Simulation summary

Calculations on Ca₂CdAsSb(100) surface [Cmc2₁] (8.8-Å-thick slab) with DFT (PBEsol) yield an E_vac − E_VBM of 3.68 eV.